Ge₂Ga₂S₅ (#164); PET-MAD-S 1.6 (machine-learned potential) (remark: doubtful: it includes the strain energy of another functional's geometry); formation energy: -0.5 eV/atom
Al₆CuIr (#187); DFT-PBE; lattice constant a: 4.340 Å; lattice constant c: 7.663 Å; density: 5.548 g/cm³; mean distance to the nearest neighbour: 2.507 Å; shortest distance from Ir to its first shell of neighbours: 2.506 Å; longest distance from Ir to its first shell of neighbours: 2.839 Å
Li₃RbO₂ (#164); PBE+D3; computed smallest direct gap: 1.965 eV
cesium arsenide (#194); DFT (r2SCAN); lattice constant a: 8.647 Å; lattice constant c: 5.825 Å; density: 4.171 g/cm³; mean distance to the nearest neighbour: 3.652 Å
TiHfPb₂O₆ (#123); DFT-PBEsol; hole mass (harmonic mean over directions): 0.425 m_e
TiZrCaSrO₆ (#85), +1.2% uniaxial strain along [110]; PET-OMat-S (machine-learned potential); volume: 13 Å³/atom
Cu3In2AlO6 (C2/m), +1% uniaxial strain along [100]; optB88-vdW; volume: 13 Å³/atom
AlB₂N₃ (#44); mBJ; hole mass (harmonic mean over directions): 0.805 m_e
Al2AsSb (R3m), -1.5% uniaxial strain along [0001]; DFT-PBEsol; volume: 26 Å³/atom
FeNi (#166), +0.5% biaxial strain in the (0001) plane; DFT-PBEsol; lattice constant a: 2.490 Å; lattice constant c: 12.21 Å; density: 8.706 g/cm³; mean distance to the nearest neighbour: 2.490 Å; shortest distance from Ni to its first shell of neighbours: 2.490 Å; longest distance from Ni to its first shell of neighbours: 2.491 Å [measured: unstrained FeNi (tetrataenite, P4/mmm): density 8.275 g/cm³ (calculated from cell)]
Al₃SbAs₂ (#156); DFT (r2SCAN); formation energy: -0.5 eV/atom
Ba2SrTi3O9 (Cmmm); DFT-PBEsol; lattice constant a: 5.591 Å; lattice constant b: 16.75 Å; lattice constant c: 3.949 Å; density: 5.835 g/cm³; mean distance to the nearest neighbour: 2.131 Å; shortest distance from O to its first shell of neighbours: 1.961 Å